First-principles data

| crystal | case | theory | remark | ¹⁷O C_Q [MHz] |
|---|---|---|---|---|
| reduced-density amorphous InGaZnO4 (ρ = 4.75 g cm⁻³) | O atom (bonded to 1 In, 1 Ga and 1 Zn at 1.80 to 2.13 Å), quenched structure 3, no defects | HSE06 on r²SCAN geometries | such values missed their lab check; a learned potential made the glass | 5.95 |